Computed values

crystal  symmetry  system  method  remark  isotropic component of the aluminum-27 hyperfine interaction [MHz]  ²⁷Al anisotropic hyperfine constant b (A∥ = a + 2b) [MHz]
wurtzite AlN  P63mc  Na on Al's site, charge +2, spin 1, about C3v symmetry, nucleus: Al with 4 N at 1.86 to 1.89 Å, 1.89 Å from the atom with the most spin, mean of 6 alike  HSE06  the ground state is unsure; may be spin-contaminated; the isotropic part lacks core polarization  -14.5  0.60
alpha-Al2O3  R-3c  Ca on Al's site next to interstitial H, charge +1, spin 1/2, about C1 symmetry, nucleus: Al with 6 O at 1.79 to 2.24 Å, 2.24 Å from the atom with the most spin  r2SCAN on HSE06 geometries  the isotropic part lacks core polarization  -17.0  0.38